DFT results

| Compound | Symmetry | Case | Method | Remark | Effective mass of electrons [mₑ] | expt. |
|---|---|---|---|---|---|---|
| Ca2In2O5 | Ima2 | - | r²SCAN | - | 0.35 | - |
| AlGaP2 | P3m1 | - | r2SCAN+D3(BJ) | - | 0.36 | - |
| ordered In₀.₇₅Al₀.₁₂₅Ga₀.₁₂₅Se | Amm2 | keeping the In₆AlGaTe₈ lattice | r²SCAN | doubtful | 0.46 | - |
| ordered ScGa₀.₅Al₀.₅O₃ | P-6m2 | uniaxially strained by -0.8% along [0001] | PBE | - | 0.56 | - |
| Li₃SbO₄ | Pmn2₁ | - | PBE | - | 0.54 | - |
| Na2CaSiO4 | I-42m | - | r²SCAN | - | 0.47 | - |
| CdScInO₄ | R3m | uniaxially strained by -1.5% along [0001] | r²SCAN | - | 0.27 | - |
| SnZnSi₂O₆ | C2/c | ε_biax = +2.25% in the (100) plane, all other strains zero | r²SCAN | - | 1.13 | - |
| B₅N₂As₃ | Imm2 | - | GFN1-xTB (tight binding) | doubtful | 0.42 | - |
| InScSi2O7 | C2 | - | PBEsol | - | 0.52 | - |
| AlB₅N₆ | R32 | ε_biax = +1% in the (0001) plane | PBE+D3(BJ) | - | 1.02 | - |
| cubic BaTiO3 | Pm-3m | +1.8% shear strain between [001] and [110] | MS2 | doubtful: the result may have an error that comes from the set-up or the analysis | 0.63 | BaTiO3 (P4mm): electron mass 6.5 m_e (n-type) |
| ordered Na₀.₅Li₀.₅NbO₃ | R3 | uniaxially strained by -1.5% along [0001] | PBE | doubtful | 1.47 | - |
| In₂AlN₃ | R3 | - | r²SCAN | - | 0.14 | - |
| ordered W₀.₅Mo₀.₅S₀.₅Te₁.₅ | Pmc2₁ | ε_biax = +3% in the (001) plane, all other strains zero | vdW-DF-cx | - | 0.56 | - |
| Zn₂Sn₃O₈ | C2/m | at p = 1.5 GPa | PBE+D3(BJ) | - | 0.21 | - |
| ordered ZnS₀.₇₅Te₀.₂₅ | P3m1 | - | PBEsol | doubtful: the gap is so narrow that the bands may be inverted | 0.13 | - |
| ordered GeS₀.₅Se₀.₅ | - | sheet | PBE | doubtful | 0.18 | - |
| PtTe₂ | - | sheet, uniaxial Δa/a_0 = +2.25%, with a the shortest lattice vector | PBE | doubtful | 0.21 | - |
| InAlO₃ | R32 | ε_biax = +1% in the (0001) plane | PBEsol | - | 0.26 | - |
| InSe | - | sheet | PBE | doubtful | 0.36 | - |
| SnPtS₄ | C2/m | ε_biax = -1.5% in the (001) plane | PBE+D3(BJ) | - | 0.39 | - |
| ordered W₀.₂₅Mo₀.₇₅S₀.₇₅Se₁.₂₅ | P3m1 | ε_biax = +3% in the (0001) plane, all other strains zero | PBE+D3(BJ) | - | 0.66 | - |
| Mg₃CdZn₂S₆ | P3m1 | keeping the Mg₃CdZn₂Se₆ lattice | MS2 | - | 0.20 | - |
| Sn₂Ge₅Si₅ | P1 | - | r²SCAN | doubtful: the gap is so narrow that the bands may be inverted | 0.28 | - |
| SnZnO2 | Cm | - | LDA | - | 0.22 | - |
| In₄Ga₂Se₅S | - | sheet, under an in-plane biaxial strain of -1.5% | PBE+D3 | - | 0.21 | - |
| CdZn4SSe4 | Imm2 | +2.4% shear strain between [001] and [100] | PBEsol | - | 0.09 | - |
| CaBi₂SnO₆ | R-3 | ε_biax = +0.75% in the (0001) plane | PBE+D3(BJ) | - | 0.56 | - |
| ZnTiI₆ | R-3 | - | LDA | - | 1.05 | - |
| ordered AlSe₀.₅S₀.₅ | P-6m2 | - | LDA | - | 0.49 | - |
| ScInO₃ | R3c | ε_biax = +1.5% in the (10-10) plane, all other strains zero | TPSS | - | 0.38 | - |